Simulation summary

NaCoF3 [Pnma], (100) surface, 5.6 Å film; r2SCAN+rVV10 (remark: not the ground state; doubtful: it includes the strain energy of another functional's geometry); surface energy per unit area 0.7 J/m²
delta3-molybdenum mononitride, iridium substitutional on molybdenum (site 1 of 2), 4.17% Ir-doped; DFT-r2SCAN; N(E) within ~0.4 eV of E$_{F}$ 0.349 states/eV per atom